Simulation summary

vdW-DF2 run on CsNdO2 (space group R-3m), at 2 gigapascals finished: theoretical energy gap = 0.88 eV